Computed values

Zr on Ga's site next to interstitial O in beta-Ga2O3 [C2/m] (charge 0, spin 1/2, on the Ga site with 6 O at a mean 2.00 Å, about C1 symmetry) was studied in DD-PBE0 on HSE06 geometries (remark: this charge is never the stable one), where its net spin on all the Ga atoms equals -0.02 electrons, its net spin on all the O atoms equals 1.04 electrons and its net spin on all the Zr atoms equals -0.01 electrons.